First-principles data

bond-breaking step CH3CH2OH* → CH2CH2OH* + H* on chlorine-precovered ruthenium (0001), 5.9 Cl nm⁻², surface cell area 1.02 nm² by rev-vdW-DF2 (remark: this method missed its lab check on clean surfaces' barriers; the barrier may be too high, as the path starts above the reactants' lowest state) -> activation barrier from the adsorbed reactant 0.81 eV, reverse activation barrier from the separately adsorbed products 0.59 eV, energy of the transition state less that on the clean surface, both relative to the gas 0.08 eV
decomposition of surface-bound Ir(CH2CHCH2)2 to surface-bound Ir(CH2CHCH2)(CH2CHCH) and hydrogen adatom on Ir(111) by RPBE//rev-vdW-DF2 -> activation barrier from the adsorbed reactant 0.50 eV